{"compound": "RhCl(PF3) adsorbed on Rh(111) precovered with 2.0 CN per nm²", "system": "1.01 nm² cell", "method": "rev-vdW-DF2", "shortest Rh-Rh bond length at the adsorbate/surface interface [Å]": 2.69, "minimum bond length from adsorbed-species chlorine to surface rhodium [Å]": 2.38, "d_Rh–Cl of the adsorbed species [Å]": 2.40, "d_Rh–P of the adsorbed species [Å]": 2.15, "d_F–P of the adsorbed species [Å]": 1.57}
{"compound": "gas-phase dissociative electron attachment e⁻ + BMe2(OSiMe3) → BMe(OSiMe3) + CH3⁻", "method": "r2SCAN-D4//ωB97X-D3(BJ)", "remark": "not checked against measurements", "thermochemical threshold at 0 K [eV]": 4.11}
{"compound": "dangling bond on a germanium atom with two Ge and one O nearest neighbors, in the vicinity of the Al2O3/Ge(001) interface", "system": "bottom interface Ge(001)/Al2O3, no. 2, 0.2 Å on the Ge side", "method": "HSE06", "remark": "one site in one model", "net spin polarization N↑ − N↓ in charge state 0 [μB]": 1, "closest-neighbor bond length of the Ge atom, to O, charge state 0 [Å]": 1.815, "intrinsic atomic orbital (IAO) partial charge of Ge in charge state 0 [e]": 0.64, "highest Hirshfeld atomic spin density, on Ge, q = 0 [μB]": 0.41}
{"compound": "bare molybdenum(110)", "system": "reaction [C5H13O2Si]* + Mo(CO)6 → [C5H13O2Si]Mo(CO)5* + CO at a full inhibitor layer of trimethoxy(propyl)silane (bound by Si(nPr)(OMe)3 → SiC5H13O2* + CH2O* + ½ H2; 2.0 per nm²), 1.54 nm² supercell, gas pressure 10 Pa", "method": "transition-state theory on rev-vdW-DF2//r2SCAN+rVV10", "remark": "not checked against measurements; from a constrained structure, not a true saddle; the top may be a constrained point on the way into the layer; with estimated vibrations", "log10 of the net rate per site in s⁻¹ at 150 °C, for this reaction in the absence of competing ones": -7.9, "log10 of the net rate per site in s⁻¹ at 250 °C, for this reaction in the absence of competing ones": -7.0, "log10 of the net rate per site in s⁻¹ at 350 °C, for this reaction in the absence of competing ones": -6.3}
{"compound": "an isolated pair of neutral Si and Hg atoms", "system": "lowest electronic state found, relative to the separate atoms", "method": "scalar-relativistic CCSD(T)", "remark": "not checked against measurements", "interatomic potential at 0.5 Å [eV]": 1625.2, "interatomic potential at 0.6 Å [eV]": 909.0, "interatomic potential at 0.7 Å [eV]": 545.7, "interatomic potential at 0.8 Å [eV]": 342.3, "interatomic potential at 0.9 Å [eV]": 215.2, "interatomic potential at 1 Å [eV]": 135.1}
{"compound": "H abstraction from adsorbed cyclo[CH2CH2CHCHCH2CHCHCH] giving adsorbed cyclo[CH2CHCHCHCH2CHCHCH] and adsorbed H on Al-terminated θ-CuAl2(001)", "method": "optB88-vdW//rev-vdW-DF2", "remark": "the same calculation in rev-vdW-DF2 missed its lab check", "energy barrier for the surface reaction from the adsorbed initial state [eV]": 1.17}
{"compound": "Si-terminated IrSi(011) slab (axes b < a < c) carrying adsorbed CH3CH2CH2", "method": "r2SCAN+rVV10//rev-vdW-DF2", "remark": "the same calculation in rev-vdW-DF2 missed its lab check", "formation energy referenced to gas-phase CH4 and H2 [eV]": 0.96}
{"compound": "clean (0001) surface of ruthenium", "system": "surface Ru atom (bonded to 9 Ru, and to C and Ru of the adsorbate; 0.2 Å above the adsorbate-free surface's top heavy atom; one of 2 alike) beside reacted RuCpEt(CO)2 (split into C8H10ORu (on Ru) and CO (on Ru)), coverage = 0.99/nm2", "method": "r2SCAN on r2SCAN+rVV10 geometries", "remark": "other products may be lower", "Bader effective charge of ruthenium in the ground state [e]": 0.08, "Bader charge on Ru in the core-hole state, including the charge of the hole [e]": -0.22, "initial-state ΔBE(Ru 3d5/2) range across like atoms (max − min) [eV]": 0.07}
{"compound": "α-GaN", "system": "Ge substituting for N, charge 0, spin 1/2, about C1 symmetry, nucleus: Ga with 4 N at 1.93 to 1.95 Å, 5.0 Å from the atom with the most spin", "method": "HSE06", "⁶⁹Ga quadrupolar coupling constant C_Q [MHz]": -7.02, "quadrupole asymmetry parameter": 0.44, "Voronoi spin population of the atom [electrons]": 0.007, "PAW-sphere s spin population of the atom [electrons]": 0.001, "p-projected spin magnetization within the atom's PAW sphere [electrons]": 0.004, "d-orbital spin population in the atom's PAW sphere [electrons]": 0.003}
{"compound": "aqueous cleavage of the Si-N bond of Si(OPO(OH)2)(OH)2-NHSiH3 (a cluster model of nitride in phosphoric acid) by water (helped by H3PO4)", "system": "with 3 extra explicit water molecules and 1 M etchant, via an associative route", "method": "r2SCAN-D4/SMD//B3LYP-D4", "remark": "this method missed its lab check; the change with temperature is unreliable; ωB97M-V's Si-N barriers are far below those from measured etch rates", "log10(k_Eyring/s⁻¹) per bond at 80 °C with 1 mol/L etchant": 9.5, "log10(k_Eyring/s⁻¹) per bond at 160 °C with 1 mol/L etchant": 8.4}
{"compound": "amorphous In-Ga-Zn-O (In:Ga:Zn = 1:3:6)", "system": "O atom (bonded to 2 Ga and 2 Zn at 1.90 to 2.12 Å), undefected host, quenched structure no. 4", "method": "LAK on r2SCAN geometries", "remark": "such values missed their lab check; a learned potential made the glass; the sign means little, as η is near 1", "¹⁷O QCC (C_Q) [MHz]": 2.09}
{"compound": "vacant O site near the boundary between non-crystalline SiO2 and non-crystalline InGaZnO4", "system": "interface 2, depth 3.0 Å into a-SiO2, 2 silicon neighbors", "method": "HSE06", "remark": "one site in one model; a metastable level; this method missed its lab check; includes rebonding", "1D configuration coordinate offset ΔQ, charge states +1/0 [amu^½ Å]": 15.6}
{"compound": "amorphous InGaZnO4", "system": "In atom (neighbours O at 2.09, 2.10, 2.11, 2.11 and 2.18 Å; nearest metal In at 3.05 Å; 2.42 Å from the defect) at an O vacancy (charge +2; the missing O was bonded to 2 In, 1 Ga and 1 Zn; nearest metals Ga at 2.2 Å, Zn at 2.4 Å, In at 2.4 Å, In at 3.0 Å and Zn at 3.4 Å)", "method": "r2SCAN ΔSCF", "remark": "not checked against measurements; a learned potential made the glass; without the cell's charged background, about 0.2 eV higher per unit of positive charge", "indium 3d core-level binding energy minus its mean value in the film without defects [eV]": 0.11}
{"compound": "a-SiO2", "system": "reaction Si-O + CH3OH → Si-OCH3 + H-O of one molecule with one Si-O bond, attack at the Si of one SiO4 unit, 1.63 Å bond taken as typical, leaving O shared by 2 Si with a bridging angle of 126°", "method": "r2SCAN on r2SCAN+rVV10 geometries", "remark": "the same calculation in r2SCAN+rVV10 missed its lab check on reaction energies; a learned potential made the glass", "Δ_rE relative to the infinitely separated molecule and glass, negative if exoergic [eV]": 1.11}
{"compound": "hydroxylated α-Al2O3(0001), with 15.3 bridging OH per nm²", "system": "Hf atom (in C3H9HfO3; bonded to 3 O, and to 3 O of the surface) of the adsorbed product of the step O-H* + Hf(OMe)4 → O-Hf(OMe)3* + MeOH, coverage 0.73 per nm²", "method": "HSE06 ΔSCF on r2SCAN+rVV10 geometries", "remark": "not checked against measurements; the product may have lower forms; less sure for a transition metal in a compound", "core-level Hf 4f7/2 binding-energy shift (relative to Hf bonded to 4 O in gaseous Hf(OMe)4) [eV]": -1.62}
{"compound": "Cu2O(100) with 5.6×10¹⁴ cm⁻² bridging OH (copper native oxide model)", "system": "reaction [C5H7O2]* + Ru(EtCp)2 → EtCp* + [C5H7O2]Ru(EtCp)* (Ru(EtCp)2 = bis(ethylcyclopentadienyl)ruthenium) at a full inhibitor layer of acetylacetone (enol) (bound by Hacac + OH* → C5H7O2* + H2O; 2.8 per nm²), 1.43 nm² supercell", "method": "optB88-vdW//r2SCAN+rVV10", "remark": "not checked against measurements; from a constrained structure, not a true saddle; the constraint may raise the top", "apparent barrier (transition state vs. separated reactants) [eV]": 2.52, "energy barrier with respect to the adsorbed state [eV]": 3.36}
{"compound": "amorphous La2O3/amorphous HfO2 heterostructure", "system": "O atom (bonded to 4 La at 2.23 to 2.72 Å; 1.5 Å into the amorphous La2O3 from the interface) in a stack", "method": "PBEsol ΔSCF on HSE06 geometries", "remark": "atoms' shifts narrowly missed their lab check; one small model of the interface", "O 1s CLS vs. mean BE inside a-La2O3 [eV]": 0.07, "O 1s binding-energy shift in the initial-state approximation, referenced to the mean line inside the amorphous La2O3 layer [eV]": 0.16, "final-state term of ΔE_B(O 1s) relative to the mean line inside the a-La2O3 [eV]": -0.09}
{"compound": "otherwise clean Si(001)-2×1, strained by −1.5% in its plane", "system": "reaction SiH2Cl* → SiH2* + Cl* (decomposition of an adsorbed fragment; the group's Cl moves to a surface Si atom that is three or more bonds from its site, and its Si atom bonds to a surface Si atom that is two bonds from its site) at the two atoms of one dimer (Si-SiH2Cl and Si-Cl), 2.29 nm² cell", "method": "transition-state theory on RPBE//r2SCAN+rVV10", "remark": "r2SCAN+rVV10 missed its lab check on barriers; a state with two lone dangling bonds may have a lower, spin-polarized form", "log10[k(400 °C)/s⁻¹]": 6.1, "log10[k(600 °C)/s⁻¹]": 7.4, "log10[k(800 °C)/s⁻¹]": 8.2, "log10[k(1000 °C)/s⁻¹]": 8.7}
{"compound": "amorphous Al2O3/amorphous Si3N4 heterostructure", "system": "Si atom (bonded to 3 O at 1.62 to 1.65 Å and 1 N at 1.69 Å; 0.1 Å into the amorphous Si3N4 from the interface) in a stack", "method": "HSE06 ΔSCF", "remark": "atoms' shifts narrowly missed their lab check; one small model of the interface; the frozen core made Si's shifts 12% too large in test molecules", "Si 2p CLS vs. mean BE inside a-Si3N4 [eV]": 1.21}
{"compound": "BH2 adsorbate on Ni(111)", "method": "optB88-vdW//rev-vdW-DF2", "remark": "the same calculation in rev-vdW-DF2 missed its lab check", "formation energy referenced to gas-phase BH3 and H2 [eV]": -1.67}
{"compound": "gaseous SeCl3", "system": "name: selenium trichloride", "method": "ωB97M-V without VV10//ωB97X-D3(BJ)", "remark": "not checked against measurements", "orientationally averaged static electronic polarizability [Å³]": 12.6}
{"compound": "Al monovacancy on P21/m AuAl(001) with Al termination", "system": "ideal truncation of the bulk, most favorable termination, lattice angle β = 92°", "method": "RPBE", "remark": "the same calculation in r2SCAN missed its lab check on pure metals' adatoms; its lowest form is 2 × Al vacancy plus Al on Au's site plus Au on Al's site plus Al adatom; a lower form of the defect may exist; may depend on the cell's size; this ideal face wouldn't be stable in equilibrium", "migration energy E_m for motion along [010] [eV]": 0.63, "diffusion barrier along [010] measured from the lowest-energy metastable state on the pathway [eV]": 0.21}
{"compound": "the gas-phase reaction Ga(hfac)3 → Ga(hfac)2 + hfac", "system": "hfac: hexafluoroacetylacetonato", "method": "r2SCAN-D4//PBE0-D3(BJ)", "remark": "not checked against measurements", "BDE at 298 K [kJ mol⁻¹]": 375.8}
{"compound": "a shorted capacitor of polar (Pca21) Hf0.5Zr0.5O2 (001) between LaO-ended LaNiO3(001) electrodes", "system": "8 cation planes thick, ordered alloy, cubic perovskite LaNiO3 strained to fit the film, abrupt single-domain model, polarization counted from cubic fluorite", "method": "LDA on r2SCAN+rVV10 geometries", "remark": "not checked against measurements; the electrode is strained by up to 6.2%; an electrode reconstructed", "out-of-plane internal field E_int in the film (positive if parallel to the polarization) [MV/cm]": -1.9}
{"compound": "bare tungsten(110)", "system": "reaction MoOF4 → MoOF3* + F* at a full inhibitor layer of acetic acid (bound by AcOH → C2H3O2* + ½ H2; 7.4 per nm²), 1.48 nm² supercell, gas pressure 10 Pa", "method": "transition-state theory on r2SCAN+rVV10", "remark": "not checked against measurements; an unconfirmed saddle; each molecule is taken to wait as the bound ion; its electronic state is in doubt; the adsorbed precursor is ionized, so this holds only at about one per cell; the inhibitors move aside, over an unknown barrier; the product can fall back, so it assumes a further step that takes 1 s; the top may be a constrained point on the way into the layer; with estimated vibrations", "log10 of the net rate per site in s⁻¹ at 250 °C, for this reaction in the absence of competing ones": -8.7, "log10 of the net rate per site in s⁻¹ at 400 °C, for this reaction in the absence of competing ones": -8.2, "log10 of the net rate per site in s⁻¹ at 550 °C, for this reaction in the absence of competing ones": -9.1}
{"compound": "Co(0001) under 1.5% of biaxial compression", "method": "RPBE", "d-band center of surface-layer Co relative to the Fermi level [eV]": -1.39}
{"compound": "an isolated pair of neutral Al and Os atoms", "system": "lowest electronic state found, relative to the separate atoms", "method": "scalar-relativistic LDA", "remark": "not checked against measurements; lacks spin-orbit coupling, which matters here", "interatomic potential at 0.9 Å [eV]": 173.9, "interatomic potential at 1 Å [eV]": 108.1, "interatomic potential at 1.1 Å [eV]": 67.24, "interatomic potential at 1.2 Å [eV]": 42.09, "interatomic potential at 1.3 Å [eV]": 26.37, "interatomic potential at 1.4 Å [eV]": 15.89}
{"compound": "beta-Si3N4", "system": "C substituting for N complexed with C substituting for N, charge -1, spin 1/2, on the N site with 3 Si at a mean 1.73 Å and the N site with 3 Si at a mean 1.73 Å, about C3h symmetry, nucleus: Si with 3 N at 1.74 to 1.76 Å and 1 C at 1.78 Å, 1.78 Å from the atom with the most spin, mean of 6 alike", "method": "DD-PBE0 on HSE06 geometries", "remark": "this charge is never the stable one", "Voronoi spin population of the atom [electrons]": 0.013}
{"compound": "deprotonation of [Co(OH)3(H2O)3] to [Co(OH)4(H2O)2]⁻ and H⁺ in aqueous solution", "method": "ωB97M-V/SMD//B3LYP-D4 with no outer waters and a literature proton hydration energy", "remark": "this method missed its lab check; the method's mean absolute error on like measurements is 4.1 log units", "acidity constant pK_a at 25 °C": 10.7, "ΔG° of reaction at 25 °C [kJ mol⁻¹]": 61.1}
{"compound": "eighth transition state in the aqueous cleavage of the Si-O bond of Si(NH2)2(OH)-OSiH3 (a cluster model of silicon oxynitride) by water (helped by H3PO4)", "system": "3 further explicit waters, etchant at 1 mol/L, associative path; at this point: H transfer", "method": "ωB97M-V/SMD//B3LYP-D4", "Wiberg bond index of the Si–O bond to the leaving group": 0.44, "partial charge on the central Si from IAO population analysis [e]": 1.79, "IAO charge on the leaving O [e]": -0.91}
{"compound": "hydrogenated amorphous silicon nitride (SiN:H) with 20% H (modelled as Si44N62H26)", "system": "reaction Si-N + H2O → Si-OH + H-N of one molecule with one Si-N bond, at one 1.8 Å bond picked as typical, with the attacked Si bonded to 4 N, and the leaving N to 3 Si at angles of 113° and 140° to the bond", "method": "transition-state theory on r2SCAN+rVV10", "remark": "not checked against measurements; the glass is a bond-switching model; may be several orders of magnitude too high; the attacked bond doesn't fully break; includes a lasting rearrangement of the glass; no tunnelling or back reaction", "log10(r/s⁻¹) for the per-bond rate r at 25 °C and an equilibrium gas pressure of 1 bar": -26.8}
{"compound": "gas-phase reaction TeH(NHMe) → Te + MeNH2", "method": "transition-state theory on r2SCAN-D4//PBE0-D3(BJ)", "remark": "not checked against measurements; the products need a change of spin", "common logarithm of the unimolecular rate coefficient in the high-pressure limit (s⁻¹), 200 °C": -2.0, "common logarithm of the unimolecular rate coefficient in the high-pressure limit (s⁻¹), 300 °C": 0.7, "common logarithm of the unimolecular rate coefficient in the high-pressure limit (s⁻¹), 400 °C": 2.5}